First-principles data

lithium hydride LiH (P63/mmc)
functional: r2SCAN
ε∞ (r2SCAN): 3.25
lab value: LiH (NaCl type, Fm-3m): electronic permittivity = 3.6 (infrared reflectivity oscillator fit)

CsSb2F7 (C2)
functional: r2SCAN
ε∞ (r2SCAN): 2.39